formula & symmetry & system & method & result \\
\hline
Al4C2SeS & #82 & Se-site Bi (BiSe) & the study of a defect (r²SCAN, along one configuration coordinate) & defect luminescence FWHM at 300 K 0.36 eV; Huang-Rhys factor of the defect 5.6 \\
Zn3BeTe4 & #121 & - & r²SCAN & shear modulus 29 GPa; modulus of elasticity 73 GPa \\
ordered In0.5Al0.5As & #160 & - & HSE06+D3 & formation enthalpy -0.39 eV per atom \\
Ti2Ge & I4/mcm & - & r²SCAN & net magnetization 0.00 μB per atom \\